Computed values

compound; space group; case; theory; remark; result
BP; F-43m; intrinsic Frank partial, Burgers vector 1/3⟨111⟩, line along ⟨110⟩, fault plane (111), lowest core structure found, dipole array with cores 13 Å apart; r2SCAN; "not checked against measurements; a split core, whose energy depends on the cell"; "core energy (core radius b, mean of the B and P cores) 1.390 eV/Å; line energy (core, elastic and stacking fault parts, mean of the B and P cores) 1.838 eV/Å"
ZnS; F-43m; 90° Shockley partials, Burgers vector 1/6⟨112⟩, line along ⟨110⟩, glide plane (111), core structure: glide set, unreconstructed, dipole array with cores 18 Å apart; r2SCAN; not checked against measurements; "core energy (core radius b, mean of the S and Zn cores) 0.335 eV/Å; line energy (core, elastic and stacking fault parts, mean of the S and Zn cores) 0.595 eV/Å; prelogarithmic elastic factor 0.125 eV/Å; excess volume per unit length (mean of the S and Zn cores) 1.5 Å³/Å"
Ge; Fd-3m; undissociated screw dislocation, Burgers vector 1/2⟨110⟩, line along ⟨110⟩, core structure: glide set, reconstructed with a double period, dipole array with cores 20 Å apart; r2SCAN; not checked against measurements; "core energy (core radius b) 0.352 eV/Å; line energy (core and elastic parts) 0.798 eV/Å; prelogarithmic elastic factor 0.419 eV/Å; excess volume per unit length 3.2 Å³/Å"
AlSb; F-43m; undissociated screw dislocation, Burgers vector 1/2⟨110⟩, line along ⟨110⟩, core structure: shuffle set, in the middle of a six-membered ring, dipole array with cores 21 Å apart; r2SCAN; not checked against measurements; "core energy (core radius b) 0.372 eV/Å; line energy (core and elastic parts) 0.685 eV/Å; prelogarithmic elastic factor 0.290 eV/Å; excess volume per unit length 0.4 Å³/Å"